At the DFT (r2SCAN) level, a neutral titanium vacancy (V(Ti)) in Si4 Ti5 [Pnma, orthorhombic] shows an energy of a vacancy of the least electronegative element of 2.94 eV and a change of the net moment by a vacancy of 0.00 μB.